r²SCAN run on PbCdSeTe (Amm2), at 4 GPa finished: mean density of states in a window of roughly ±0.2 eV centred on EF = 0.100 states/eV per atom
PBEsol run on V2CGe MAX phase, in the Cr2CGe lattice finished: mean density of states in a window of roughly ±0.2 eV centred on EF = 0.621 states/eV per atom